Computed values

formula & symmetry & functional & shear modulus [GPa] & Young's modulus E [GPa] \\
\hline
KLi2BO3 & Pmmn & r²SCAN & 20 & 53 \\